the transition state of the gas-phase protolysis Co(CH2CHCH2)(CO)3 + HCOOH → Co(HCOO)(CO)3 + CH3CHCH2, triplet path | ωB97X-D3(BJ) | imaginary frequency ν‡ (absolute value) 875 cm^-1 | Hirshfeld partial charge summed over the first reactant's atoms 0.13 e | fragment spin population of reactant 1 1.94
first-order saddle point on the gas-phase ligand-exchange pathway from MoOF4 + SiH2Cl2 to MoH(O)F3 + SiHCl2F, on the singlet potential energy surface | ωB97X-D3(BJ) | imaginary frequency ν‡ (absolute value) 106 cm^-1 | Mo–Si bond length (additional bond between the reactants) 3.00 Å | MBO of the extra Mo–Si bond between the two reactants 0.22 | Hirshfeld partial charge summed over the first reactant's atoms 0.04 e
transition state for the gas-phase protolysis reaction MoO2Br2 + CH3OH → MoO2(CH3O)Br + HBr, on the singlet potential energy surface | ωB97X-D3(BJ) | imaginary frequency ν‡ (absolute value) 651 cm^-1 | Hirshfeld partial charge summed over the first reactant's atoms -0.06 e
transition state for the gas-phase protolysis reaction Pt(CH2CHCH2)2 + N2H4 → Pt(CH2CHCH2)(NH2NH) + CH3CHCH2, on the singlet potential energy surface | ωB97X-D3(BJ) | imaginary frequency ν‡ (absolute value) 1120 cm^-1 | Hirshfeld partial charge summed over the first reactant's atoms 0.05 e
the transition state of the gas-phase insertion TiCpCl3 + SiCl2 → Ti(SiCl3)CpCl2, singlet path | ωB97X-D3(BJ) | imaginary frequency ν‡ (absolute value) 87 cm^-1 | Hirshfeld partial charge summed over the first reactant's atoms 0.18 e
the transition state of the gas-phase reaction Ru(chd)(CO)2 + cyclo[NHSiH2NHSiH2] → RuH(cyclo[NSiH2NHSiH2])(chd)(CO)2, singlet path; second reactant: a molecular model of a silazane ring of two Si; surface modeled: silicon nitride; chd: 1,3-cyclohexadiene | ωB97X-D3(BJ) | imaginary frequency ν‡ (absolute value) 1076 cm^-1 | Hirshfeld partial charge summed over the first reactant's atoms 0.28 e